r²SCAN run on MnCoSi2 in P21 finished: stiffness coefficient c44 = 102 GPa, stiffness coefficient c55 = 127 GPa, stiffness coefficient c66 = 109 GPa, stiffness coefficient c15 = -3.5 GPa, stiffness coefficient c25 = -0.1 GPa, stiffness coefficient c35 = 0.3 GPa